Calculated properties

1. NiAl₂(100) (Immm), 7.8 Å thick film: PBEsol calculated band-gap energy 0.00 eV
2. SrIrIn₂(001) (Cmcm), 4.0 Å thick film: HSE06 calculated band-gap energy 0.00 eV